First-principles data

O6 Sb1 Sc1 Sr2 [C2/m], point defect V$_{\mathrm{O}}^{0}$ (5-fold site), 30-atom cell, from the pure elements
functional: GGA-PBEsol
defect formation energy: 4.2 eV

Hf3 N2 Sc1 [P$\bar{3}$m1], point defect H$_{\mathrm{i}}^{0}$, 36-atom cell, from the pure elements
functional: MS0
remark: doubtful: it includes the strain energy of another functional's geometry
defect formation energy: -1.2 eV